- Hf3Te2 in I4/mmm, r2SCAN structure: LAK + Boltzmann transport with a constant mean free path (remark: the same calculation in r2SCAN missed its lab check; without dispersion, so weakly bound layers or chains may lie too far apart; so anisotropic that a polycrystal's value can lie far from the mean) effective carrier density derived from the magnitude of the averaged Hall coefficient at 295 K 1.91 ×10²² cm⁻³, carrier Hall mobility normalised to a mean free path of 1 nm at 295 K 1.16 cm²/Vs